crystal, space group, case, functional, remark, work function φ [eV]
(110) ordered Sr₂.₅Ca₀.₅Zn₂ surface, P4/mmm, film thickness 5.4 Å, HSE06, -, 2.6
(100) In₂GaTe₃ surface, C2/m, film thickness 12.8 Å, LDA, -, 4.6
(0001) Rh₂Pd surface, P3̄m1, film thickness 13.2 Å, PBEsol, -, 5.4
(112̄0) CrIr₂Pd surface, R3̄m, film thickness 8.0 Å, HSE06, -, 4.6
Hf2VZn, P4/mmm, "(110) surface, 16.2 Å film", PBEsol, doubtful, 4.3
(100) YRh₂Zn₂ surface, P4/mbm, film thickness 18.0 Å, r2SCAN-L, -, 4.3
(100) ordered W₀.₅Mo₀.₅C surface, Imm2, film thickness 7.2 Å, PBEsol, -, 4.5
(100) KAu₃Sn₃ surface, Pmmn, film thickness 7.0 Å, r2SCAN, -, 3.6